Crystal	Space group	Theory	Remark	Formation energy referenced to the P63mc phases of GaN and AlN [meV per atom]
ordered Al0.75Ga0.25N	P63mc, hexagonal	PBE	doubtful: it includes the strain energy of another functional's geometry	0.572